Simulation summary

Formula	Symmetry	System	Theory	Remark	Density of states within about 0.2 eV of the Fermi level [states/eV per atom]
Li3Al2	-	(10-11) film, about 11 Å thick ({411} on the underlying cubic axes)	revPBE	-	0.301
WReB	Fmmm	-	DFT-PBE	-	0.555
intermetallic Nb2Mo3	-	(100) film, ≈13-Å-thick layer, film plane {211} in the underlying cubic frame	DFT-PBE	-	0.756
niobium tungsten sulfide (NbWS4)	Pmma	sheet, 2-layer slab	PBE+D3(BJ)	-	0.467
intermetallic MgZn	-	(100) film, film thickness ca. 8 Å, Miller–Bravais indices {11-20} in the underlying hexagonal lattice	AM05	-	0.368
lithium beryllium lead germanide (LiBe2PbGe)	P4/nmm	-	DFT-PBEsol	doubtful	0.185
barium aluminum silicide (Ba3Al2Si2)	Immm	(010) surface plane, d_slab = 10.0 Å	DFT-PBEsol	-	0.704
tungsten carbide (W6C5)	C2/m	(110) surface plane, d_slab = 4.4 Å	DFT (LDA)	-	0.575
LaCuAl3	-	(100) film, about 8 Å thick, with Co for the outermost Cu	DFT (LDA)	-	0.668
3R-Nb2CS2	-	sheet, 2-layer slab	optB88-vdW	-	0.312
NiAs-type TiS (10-10)	-	d_slab = 5.6 Å	DFT-PBEsol	-	0.653
Ti2HfCN2	I4/mmm	-	DFT-PBE	-	0.364